DFT results

1. Sr2MgZn in P4/mmm, (110) surface, 5.5 Å film: DFT-LDA (remark: doubtful: it includes the strain energy of another functional's geometry) surface formation energy 0.5 J/m^2
2. PtY3 in Pnma, no. 62, (100) slab, thickness t = 3.5 Å: SOGGA (remark: doubtful: it includes the strain energy of another functional's geometry) surface formation energy 1.4 J/m^2
3. Ir2Rh3 in P21/m, (010) surface, 5.7 Å film: r²SCAN surface formation energy 2.9 J/m^2
4. Co3Ru5 in P3m1, no. 156, (11-20) slab, thickness t = 4.0 Å: GGA-PBEsol surface formation energy 3.3 J/m^2